First-principles data

When tetragonal Cr2LaSi2C (P4/mmm, #123) (uniaxial strain ε = +0.5% along [001]) is calculated with SevenNet-0 (machine-learned potential), the total energy per atom referenced to zero strain is 0.157 meV per atom and the uniaxial tensile stress (negative in compression) is 0.665 GPa.
We ran rev-vdW-DF2 on monoclinic AuAg2Na3F6 (C2/m, #12) (+0.8% isotropic strain within the (001) plane) and found that its total energy per atom referenced to zero strain is 0.349 meV per atom and its average in-plane stress (σ_xx + σ_yy)/2 (tensile > 0) is 0.315 GPa.
We ran r²SCAN on trirutile Bi2MgO6 (uniaxial strain ε = +3% along [001]) and found that its total energy per atom referenced to zero strain is 7.326 meV per atom and its uniaxial tensile stress (negative in compression) is 6.012 GPa.
We ran PET-OMat-S (machine-learned potential) on trigonal Ga2In4As3Sb3 (P3m1, #156) (+1% axial strain along [1-100] at fixed cross-section) and found that its total energy per atom referenced to zero strain is 0.683 meV per atom and its uniaxial tensile stress (negative in compression) is 0.685 GPa.
When rock-salt PbTe (uniaxial strain ε = +2.4% along [111]) is calculated with GFN1-xTB (tight binding), the total energy per atom referenced to zero strain is 2.270 meV per atom and the uniaxial tensile stress (negative in compression) is 0.976 GPa.
We ran PET-MAD-S 1.6 (machine-learned potential) on HfZr4 (Immm) (+1% biaxial strain in the (010) plane) and found that its total energy per atom referenced to zero strain is 2.840 meV per atom and its average in-plane stress (σ_xx + σ_yy)/2 (tensile > 0) is 1.870 GPa.
We ran DFT-LDA on tetragonal Ag2BaSiSe4 (I-42m, #121) (+1.5% isotropic strain within the (001) plane) and found that its total energy per atom referenced to zero strain is 3.264 meV per atom and its average in-plane stress (σ_xx + σ_yy)/2 (tensile > 0) is 1.435 GPa.
When tetragonal Al4NPAs2 (P-42m, #111) (+1% isotropic strain within the (001) plane) is calculated with r²SCAN, the total energy per atom referenced to zero strain is 1.775 meV per atom and the average in-plane stress (σ_xx + σ_yy)/2 (tensile > 0) is 1.526 GPa.
When β-PtO2 (Pnnm, #58) (uniaxial strain ε = -3% along [001]) is calculated with SG4, the total energy per atom referenced to zero strain is 10.77 meV per atom and the uniaxial tensile stress (negative in compression) is -10.35 GPa.
We ran GGA-PBEsol on antifluorite Mg2Si (+2% isotropic strain within the (111) plane) and found that its total energy per atom referenced to zero strain is 6.602 meV per atom and its average in-plane stress (σ_xx + σ_yy)/2 (tensile > 0) is 2.404 GPa.
When trigonal BiPbPtO6 (P312, #149) (+2.4% biaxial strain in (0001), no Poisson relaxation) is calculated with SevenNet-0 (machine-learned potential), the total energy per atom referenced to zero strain is 12.07 meV per atom and the average in-plane stress (σ_xx + σ_yy)/2 (tensile > 0) is 5.066 GPa.
When monoclinic Nb2O5 (C2/m, #12) (uniaxial strain ε = +1.6% along [100]) is calculated with SOGGA11 (remark: doubtful: it relaxed to a cell whose proportions differ from the given one's by over 8%), the total energy per atom referenced to zero strain is 0.300 meV per atom and the uniaxial tensile stress (negative in compression) is 0.719 GPa.
When Na3WO3F3 (R3) (+1.2% uniaxial strain along [0001]) is calculated with r²SCAN, the total energy per atom referenced to zero strain is 0.339 meV per atom and the uniaxial tensile stress (negative in compression) is 0.694 GPa.
We ran r2SCAN+D3(BJ)-ATM on rhombohedral Al6Si5 (R-3c, #167) (-2.4% biaxial strain in (0001), no Poisson relaxation) and found that its total energy per atom referenced to zero strain is 14.06 meV per atom and its average in-plane stress (σ_xx + σ_yy)/2 (tensile > 0) is -5.160 GPa.
We ran BLYP on SnSSe (I41md) (+0.5% uniaxial strain along [110]) and found that its total energy per atom referenced to zero strain is 0.051 meV per atom and its uniaxial tensile stress (negative in compression) is 0.151 GPa.
We ran vdW-DF on 2H-WS2 (P63/mmc) (+0.75% biaxial strain in the (0001) plane) and found that its total energy per atom referenced to zero strain is 1.689 meV per atom and its average in-plane stress (σ_xx + σ_yy)/2 (tensile > 0) is 1.796 GPa.